First-principles data

[r²SCAN] Ag5Cu4(10-10) surface [P-3m1, trigonal], 9.6 Å thin film: surface energy = 1.02 J/m2
[SevenNet-l3i5+D3(BJ) (machine-learned potential)] CuAsO4(110) surface [I4_1md, tetragonal], 4.5 Å thin film: surface energy = 0.68 J/m2